First-principles data

r²SCAN run on BaIn(BF4)F2 (space group P1) finished: quadrupole coupling size (In) = 270 MHz, highest NQR line (In) = 42.7 MHz, field gradient Vzz (B) = -0.23 ×10²¹ V/m², field gradient's asymmetry (B) = 0.46, quadrupole coupling size (B) = 0.223 MHz, highest NQR line (B) = 0.116 MHz
r²SCAN run on La8AuGa2 (space group C2/m) finished: plasma frequency = 2.12 eV, rms Fermi velocity = 2.50 ×10⁵ m/s, resistivity times mean free path = 29.4 ×10⁻¹⁶ Ω m², lowest plasma frequency = 1.72 eV, highest plasma frequency = 2.32 eV, resistivity times mean free path along best axis = 25.6 ×10⁻¹⁶ Ω m²
r2SCAN+U run on ferric niobate (space group C2/m) finished: field gradient Vzz (Fe) = -1.47 ×10²¹ V/m², field gradient's asymmetry (Fe) = 0.73, field gradient Vzz (Nb) = -1.89 ×10²¹ V/m², field gradient's asymmetry (Nb) = 0.75, quadrupole coupling size (Nb) = 14.6 MHz, highest NQR line (Nb) = 2.33 MHz
r²SCAN run on Ag-Au-Bi compound Ag5Au6Bi (space group Immm) finished: field gradient Vzz (Bi) = 15.7 ×10²¹ V/m², field gradient's asymmetry (Bi) = 0.80, quadrupole coupling size (Bi) = 160 MHz, highest NQR line (Bi) = 25.2 MHz